Computed values

Crystal; Symmetry; Case; Theory; Computed Eg [eV]; experiment
Al₂Ga₂GeSb₂Te; C2, monoclinic; -; HISS+SOC; 1.35; -
MgSc3C; Pm-3m; -; hybrid DFT (HSE06); 0.00; -
HfAu2; I4/mmm; on the lattice of TiAu2; hybrid DFT (HSE06); 0.00; -
CuAl₃N₂S₂; P4̄m2, tetragonal; -; DFT (r2SCAN); 1.17; -
ordered ZnSe₀.₆S₀.₂Te₀.₂; Cm, monoclinic; +2% (001) biaxial strain; GW (G0W0@HSE06); 2.58; -
V (vanadium metal); Fddd, orthorhombic; -; PBEsol+DMFT; 0.00; V (Im-3m): band gap = 0 eV (a metal, no gap)
Ag2MgI4; P-42m; -; hybrid DFT (HSE06); 3.40; -
HfZr₂Pt₃Sn₃; Amm2, orthorhombic; using the HfZr₂Pt₃Zn₃ cell parameters; hybrid DFT (HSE06); 0.00; -
Y₂Ni₂Te; P6̄m2, hexagonal; (0001)-plane biaxial strain: +2%, cell clamped out of plane; DFT (r2SCAN); 0.00; -
Ti₃Ta₂NbCu₃Ru₃; Cmm2, orthorhombic; -; vdW-DF3-opt1; 0.00; -
SrIn₂S₂Se₂; Cccm, orthorhombic; -; optB86b-vdW; 1.89; -
Hf₂WPd; P4/mmm, tetragonal; uniaxial strain ∥ [110]: +4.5%, transverse dimensions constant; hybrid DFT (HSE06); 0.00; -